Task: estimate the B3LYP-D4/C-PCM result for the first transition state in the aqueous cleavage of the W-O bond of WO2(OH)-OWO2OH (a cluster model of WO3) by HO2⁻ (keeping its O-O bond) (3 further explicit waters, etchant at 1 mol/L, a path on which the metal first binds the new group; at this point: W-O forms) (remark: the vibrations don't confirm a saddle).
Answer: W-O distance (bond to the leaving group) 1.880 Å, magnitude of the imaginary frequency 29 cm-1, W-O distance (forming bond) 3.381 Å and angle between the forming bond and the bond to the leaving group 72 degrees

Task: estimate the B3LYP-D4/C-PCM result for the third transition state in the aqueous cleavage of the W-O bond of WO2(OH)-OWO2OH (a cluster model of WO3) by H2O2 (keeping its O-O bond) (3 further explicit waters, etchant at 1 mol/L, a path on which the metal first binds the new group; at this point: W-O breaks).
Answer: W-O distance (bond to the leaving group) 3.222 Å and magnitude of the imaginary frequency 93 cm-1

Q: What does ωB97X-D3(BJ) give for gaseous WO(NMe2)⁻ (triplet, anion of: (dimethylamido)oxotungsten) (remark: a ground state's spin is unsure)?
A: The W-O distance is 1.727 Å, the W-N distance is 2.007 Å and the N-W-O angle is 141 degrees.

Q: What does B3LYP-D4/C-PCM give for the transition state in the aqueous cleavage of the W-O bond of WO2(OH)-OWO2OH (a cluster model of WO3) by OH⁻ (no further explicit waters, etchant at 1 mol/L, hydrolysis; at this point: W-O breaks)?
A: The W-O distance (bond to the leaving group) is 2.927 Å and the magnitude of the imaginary frequency is 63 cm-1.

Q: What does ωB97X-D3(BJ) give for gaseous WO2(NH2)2⁺ (doublet, cation of: diamidodioxotungsten)?
A: The W-O distance (center to ligand) is 1.690 Å, the shortest W-N distance (center to ligand) is 1.921 Å, the longest W-N distance (center to ligand) is 2.121 Å, the N-W-N angle is 108 degrees, the smallest N-W-O angle is 106 degrees and the largest N-W-O angle is 112 degrees.

Task: estimate the B3LYP-D4/C-PCM result for the first transition state in the aqueous cleavage of the W-O bond of WO2(OH)-OWO2OH (a cluster model of WO3) by two HF (3 further explicit waters, etchant at 1 mol/L, its parts already together, a path on which the metal first binds the new group; at this point: W-F forms).
Answer: W-O distance (bond to the leaving group) 1.840 Å, magnitude of the imaginary frequency 89 cm-1, W-F distance (forming bond) 2.894 Å and angle between the forming bond and the bond to the leaving group 76 degrees

Task: estimate the PBE0-D3(BJ) result for gaseous WO2(NEt2)2.
Answer: W-O distance (centre to ligand) 1.714 Å, W-N distance (centre to ligand) 1.934 Å, intrinsic atomic orbital charge on the central W 1.76 e and Bader charge on the central W 2.77 e

Q: What does ωB97X-D3(BJ) give for the transition state of the gas-phase oxygen transfer WO3 + CO → WO2 + CO2 (S = 0 pathway, step 1 of 2)?
A: The W-O distance (bond that the reaction breaks) is 1.85 Å, the W-O Mayer bond order (bond that the reaction breaks) is 1.30, the C-O distance (bond that the reaction forms) is 1.63 Å and the C-O Mayer bond order (bond that the reaction forms) is 0.51.